* reaction Ru(EtCp)(dmpd)* → Ru(cyclo[C(CH2CH3)CCHCHCH])(dmpd)* + H* on Ru(10-15) precovered with 11.8 H per nm², 1.69 nm² cell, dmpd: 2,4-dimethylpentadienyl: RPBE//rev-vdW-DF2 (remark: the barrier may be far too high, as the path may not begin at the reactant's lowest pose; the reactant is unbound in this method, so this means little) intrinsic activation energy of the surface step, from the adsorbed reactant 1.37 eV